First-principles data

Ba2Au5Ga [I4mm], (100) surface, 9.8 Å film by HSE06 => calculated energy band gap 0.00 eV
ordered Hf₀.₇₅Ti₀.₂₅S₁.₇₅Se₀.₂₅ [Cm], substitutional bismuth impurity at the hafnium site (Bi(Hf)) (next to 4 S and 2 Se), 1 in every 9 substituted by r2SCAN+D3(BJ) (remark: doubtful) => lattice constant a 13.34 Å, relative change in volume per atom 1.144 %